Simulation summary

Q: What does GGA-PBEsol give for palladium replacing aluminum in AlB2 (aluminum diboride) (P6/mmm) (substitution level 1/24) (remark: doubtful)?
A: The energy of substitution is 0.5 eV.

Task: estimate the r2SCAN+D3(BJ) result for bismuth replacing molybdenum (next to 6 S) in NbMo3S7Se (Pm) (substitution level 1/6).
Answer: energy of substitution 5.2 eV

Task: estimate the r²SCAN result for Sb substituting for As (site 1 of 2) in a sheet of As3Se4 (1 in 12).
Answer: energy of substitution -0.2 eV

Task: estimate the r2SCAN+rVV10 result for manganese replacing silicon in wurtz-stannite Cu2HgSiS4 (substitution level 1/4).
Answer: energy of substitution 0.4 eV

Task: estimate the r2SCAN+D3(BJ) result for tellurium replacing phosphorus (site 2 of 3) in SrP2 (P21/c) (substitution level 1/24).
Answer: energy of substitution 0.9 eV

Task: estimate the DFT-LDA result for Mn substituting for Ti (site 1 of 3) in Ti5Si (Cmmm) (1 in 30) (remark: doubtful: it includes the strain energy of another functional's geometry).
Answer: energy of substitution 0.2 eV

Q: What does r²SCAN give for boron replacing carbon in MgZr3C2 (P63/mmc) (substitution level 1/12)?
A: The energy of substitution is 1.2 eV.

Task: estimate the MACE-MPA-0 (machine-learned potential) result for sulfur replacing oxygen (site 1 of 2) in MgY2HfO6 (R3) (substitution level 1/24).
Answer: energy of substitution 4.0 eV

Q: What does PBEsol+D3(BJ) give for selenium replacing antimony (site 4 of 4) in InGa5Sb6 (R3) (substitution level 1/24) (remark: doubtful: it includes the strain energy of another functional's geometry)?
A: The energy of substitution is 0.1 eV.

Task: estimate the PET-OMAD-S (machine-learned potential) result for copper replacing gold in Au3In4 (I-43d) (substitution level 1/12).
Answer: energy of substitution 0.7 eV

Q: What does GGA-PBEsol give for Pb substituting for Pd (site 3 of 4) in Pd2BiO4 (P-1) (1 in 8)?
A: The energy of substitution is -0.3 eV.

Task: estimate the optPBE-vdW result for fluorine replacing oxygen in Y4O (Pm-3m) (substitution level 1/8) (remark: doubtful: it includes the strain energy of another functional's geometry).
Answer: energy of substitution 0.7 eV

Task: estimate the r2SCAN+rVV10 result for cobalt replacing copper (next to 8 In and 2 Ni) in NiAgCu2In8 (C222) (substitution level 1/6).
Answer: energy of substitution 0.3 eV

Q: What does PET-MAD-S 1.6+D3(BJ) (machine-learned potential) give for silver replacing mercury (site 1 of 2) in CuHg2BS4 (I-4) (substitution level 1/8)?
A: The energy of substitution is 0.1 eV.

Task: estimate the r2SCAN+SOC result for ruthenium replacing copper (site 2 of 2) in Cu3AsSe4 (I-42m) (substitution level 1/12) (remark: doubtful: it includes the strain energy of another functional's geometry).
Answer: energy of substitution 0.9 eV

Task: estimate the r2SCAN+SOC result for niobium replacing vanadium (site 2 of 2) in ordered VW0.5Mo0.5Si4 (P2/m) (substitution level 1/4).
Answer: energy of substitution 0.1 eV